Computed values

Sr2PtP2 (space group C2/m); DFT-r2SCAN; maximum ρλ over the transport axes: 324 ×10⁻¹⁶ Ω m²
Sc3Au2In3 (space group P-62m); DFT-r2SCAN; ⟨q_Bader⟩(Sc): 1.57 e; ⟨q_Bader⟩(Au): -1.70 e; ⟨q_Bader⟩(In): -0.44 e
La3RhGa3Ge2 (space group P-62m); DFT-r2SCAN; elastic stiffness C11: 99.3 GPa; elastic stiffness C12: 51.8 GPa; elastic stiffness C13: 52.5 GPa; elastic stiffness C33: 156 GPa; elastic stiffness C44: 62.2 GPa
MnSn2F6 (space group P-3m1); DFT-HSE06; computed band gap: 3.83 eV